DFT results

formula, case, theory, Si–Ge_LG distance (LG: leaving group) [Å], interatomic distance between Si and F in the new bond [Å], angle between the newly bound group and the leaving group at the reaction center [degrees]
intermediate 1 in the scission of the Si-Ge bond of SiGe (cluster model Si(OH)3-Ge(SiH3)3) by the HF2⁻ anion in an aqueous medium, "3 further explicit waters, etchant at 1 mol/L, associative path; at this point: adduct", B3LYP-D4/C-PCM, 2.409, 1.761, 88